Computed values

baddeleyite-type hafnium(IV) oxide, substitutional yttrium impurity at the hafnium site neighboring a substitutional carbon impurity at the oxygen site, charge 0, at a 3-fold site of O, C1 symmetry by DFT (r2SCAN) → length of the defect's C-O bond 1.480 Å, net spin magnetic moment 1 Bohr magnetons